DFT results

* a-InGaZnO₄, O atom (neighbours Zn at 1.85 Å (which has 3 O), Ga at 1.92 Å (4 O), Zn at 2.14 Å (4 O), In at 2.41 Å (6 O); 1.92 Å from the defect) at an O vacancy (charge +2; the missing O was bonded to 1 Ga and 2 Zn; nearest metals Zn at 2.0 Å, Zn at 2.0 Å, Ga at 2.6 Å, Ga at 2.9 Å and In at 3.7 Å): r²SCAN (remark: such values missed their lab check; a learned potential made the glass; includes a lasting rearrangement of the glass) ¹⁷O quadrupolar coupling constant C_Q -3.87 MHz, asymmetry parameter η of the electric field gradient tensor 0.65